First-principles data

* BaMnSb₂ [I4/mmm, No. 139]: DFT (r2SCAN) ρ 5.84 g cm⁻³, cohesive energy E_c 3.40 eV/atom
* Sr3CuAu2As3 [Cmcm]: r2SCAN+rVV10 ρ 7.40 g cm⁻³, energy above the convex hull of competing phases -1 meV atom⁻¹, cohesive energy E_c 3.99 eV/atom, total density of states (TDOS) at E_F 0.01 per eV per atom
* thortveitite-type Mn₂As₂O₇: r2SCAN+U ρ 4.41 g cm⁻³, energy above the convex hull of competing phases -8 meV atom⁻¹
* La₂Os₇ [R-3m, No. 166], no spin: DFT (r2SCAN) ρ 16.28 g cm⁻³, cohesive energy E_c 7.00 eV/atom, total density of states (TDOS) at E_F 1.44 per eV per atom
* CrMoCl₆ [R-3, No. 148]: DFT (PBE) ρ 3.36 g cm⁻³, energy above the convex hull of competing phases 137 meV atom⁻¹, cohesive energy E_c 3.31 eV/atom
* α-BiB₃O₆: r2SCAN+D4 ρ 5.10 g cm⁻³, energy above the convex hull of competing phases 27 meV atom⁻¹; vs experiment: density = 5.033 g/cm³ (α, single crystal)
* Ca₃Fe₈Ge₂As₆ [Amm2, No. 38]: DFT (r2SCAN) ρ 5.50 g cm⁻³, energy above the convex hull of competing phases 107 meV atom⁻¹, cohesive energy E_c 3.98 eV/atom, total density of states (TDOS) at E_F 0.16 per eV per atom
* Cs₂NaGaF₆ [Fm-3m, No. 225]: DFT (r2SCAN) ρ 4.81 g cm⁻³, energy above the convex hull of competing phases 7 meV atom⁻¹, cohesive energy E_c 4.12 eV/atom
* Ra3MoO6 [C2/m]: DFT (r2SCAN) ρ 8.03 g cm⁻³, energy above the convex hull of competing phases 6 meV atom⁻¹, cohesive energy E_c 5.37 eV/atom
* Rb₂CrBr₄ [Cmce, No. 64]: r2SCAN+rVV10 ρ 3.89 g cm⁻³, energy above the convex hull of competing phases -9 meV atom⁻¹, cohesive energy E_c 3.21 eV/atom
* MoSCl [F-43m, No. 216]: optB88-vdW ρ 4.68 g cm⁻³
* KFeCr₂O₈ [C2/m, No. 12]: r2SCAN+U ρ 2.99 g cm⁻³, energy above the convex hull of competing phases -27 meV atom⁻¹
* Ba2Cu3O4Br2 [I4/mmm]: rev-vdW-DF2 ρ 5.05 g cm⁻³, energy above the convex hull of competing phases 10 meV atom⁻¹, total density of states (TDOS) at E_F 0.25 per eV per atom
* Bi2MnFeO6 [Cm]: r2SCAN+U+rVV10 ρ 7.95 g cm⁻³, energy above the convex hull of competing phases 43 meV atom⁻¹
* Ba₂TaO₃N [Cmc2₁, No. 36]: DFT (r2SCAN) ρ 7.53 g cm⁻³, energy above the convex hull of competing phases -62 meV atom⁻¹, cohesive energy E_c 6.37 eV/atom
* C15b ZrCu₅: DFT (r2SCAN) ρ 8.55 g cm⁻³, cohesive energy E_c 4.33 eV/atom, total density of states (TDOS) at E_F 0.63 per eV per atom
* AgFeOF2 [Ima2]: r2SCAN+U ρ 6.06 g cm⁻³, energy above the convex hull of competing phases 34 meV atom⁻¹
* NaCoF₃ [P2₁/m, No. 11]: r2SCAN+U ρ 4.06 g cm⁻³
* KCr2O4 [C2/m]: DFT (PBE) ρ 3.64 g cm⁻³, energy above the convex hull of competing phases 38 meV atom⁻¹, cohesive energy E_c 5.01 eV/atom, total density of states (TDOS) at E_F 0.79 per eV per atom
* KCu₃S₃ [Fmmm, No. 69]: r2SCAN+rVV10 ρ 3.89 g cm⁻³, energy above the convex hull of competing phases 43 meV atom⁻¹, cohesive energy E_c 3.76 eV/atom, total density of states (TDOS) at E_F 0.67 per eV per atom
* RbRh3Pb2 [P6/mmm]: DFT (r2SCAN) ρ 10.07 g cm⁻³, energy above the convex hull of competing phases 212 meV atom⁻¹, cohesive energy E_c 3.75 eV/atom, total density of states (TDOS) at E_F 0.63 per eV per atom
* CaCo₂B₂ [P6₂22, No. 180]: DFT (r2SCAN) ρ 5.02 g cm⁻³, energy above the convex hull of competing phases 55 meV atom⁻¹, cohesive energy E_c 5.07 eV/atom, total density of states (TDOS) at E_F 0.20 per eV per atom
* ZrNi4Cu [F-43m]: DFT (r2SCAN) ρ 8.73 g cm⁻³, energy above the convex hull of competing phases -38 meV atom⁻¹, cohesive energy E_c 5.04 eV/atom, total density of states (TDOS) at E_F 0.59 per eV per atom
* Na₂Au₂Sn [Fdd2, No. 43]: DFT (r2SCAN) ρ 7.63 g cm⁻³, cohesive energy E_c 2.81 eV/atom, total density of states (TDOS) at E_F 0.09 per eV per atom
* Ta₉W₄Os₃S₂ [P4mm, No. 99]: r2SCAN+rVV10 ρ 16.74 g cm⁻³, energy above the convex hull of competing phases 91 meV atom⁻¹, cohesive energy E_c 8.21 eV/atom, total density of states (TDOS) at E_F 0.37 per eV per atom
* La₂InCrO₆ [P2₁/c, No. 14]: DFT (PBE) ρ 6.78 g cm⁻³, energy above the convex hull of competing phases 35 meV atom⁻¹, cohesive energy E_c 5.97 eV/atom
* Cs₃Cr₂I₃Br₆ [R3m, No. 160]: DFT (PBE) ρ 4.11 g cm⁻³, cohesive energy E_c 2.78 eV/atom
* RbNaVSe₃ [C2/c, No. 15]: r2SCAN+rVV10 ρ 3.92 g cm⁻³, energy above the convex hull of competing phases 38 meV atom⁻¹, cohesive energy E_c 3.65 eV/atom
* CaLa₂TiO₆ [P2₁/c, No. 14]: DFT (r2SCAN) ρ 5.65 g cm⁻³, energy above the convex hull of competing phases 6 meV atom⁻¹, cohesive energy E_c 6.75 eV/atom
* ordered Cs₀.₅Na₁.₅ThF₆ [P-3, No. 147]: DFT (r2SCAN) ρ 5.45 g cm⁻³, energy above the convex hull of competing phases 6 meV atom⁻¹, cohesive energy E_c 5.31 eV/atom
* BeHF [Cmc2₁, No. 36]: r2SCAN+rVV10 ρ 1.85 g cm⁻³, energy above the convex hull of competing phases 72 meV atom⁻¹, cohesive energy E_c 4.09 eV/atom
* Mg₂PdP [F-43m, No. 216]: DFT (r2SCAN) ρ 4.68 g cm⁻³, cohesive energy E_c 2.93 eV/atom, total density of states (TDOS) at E_F 0.63 per eV per atom